Formula & Case & Functional & Remark & Result \\
\hline
α-cristobalite SiO$_{2}$(101) surface with 4.9 single silanol groups per nm² & O atom (in C3H9O3Si; bonded to O and Si; accepting an H bond from O) of the adsorbed product of the step O-SiMe3* + O3 → O-SiMe2(OOOMe)* (earlier: SiMe3(NMe2) binds at O-H and loses NMe2 as HNMe2), coverage 0.61 per nm² & PBEsol ΔSCF on r2SCAN+rVV10 geometries & its lab check passed, but had no case like this; the product may have lower forms; less sure, as electrons probably drifted into a level that the hole pulls down & BE(O 1s) relative to E$_{vac}$ of the surface prior to adsorption (single-line experimental calibration) 538.97 eV; O 1s binding energy shift relative to the substrate peak 1.03 eV \\
HfO$_{2}$(-111) (monoclinic, hydroxylated, 2.3 terminal OH nm⁻² + 2.3 bridging OH nm⁻²) & N atom (in C8H20HfN2; bonded to 2 C and Hf, and to Hf of the surface) of the adsorbed product of the step O-H* + O-Hf(NEt2)3* → (O)2Hf(NEt2)2* + HNEt2 (earlier: Hf(NEt2)4 binds at O-H and loses NEt2 as HNEt2), coverage 0.76 per nm² & HSE06 ΔSCF on r2SCAN+rVV10 geometries & its lab check passed, but had no case like this; the product may have lower forms & BE(N 1s) relative to E$_{vac}$ of the surface prior to adsorption (single-line experimental calibration) 402.79 eV \\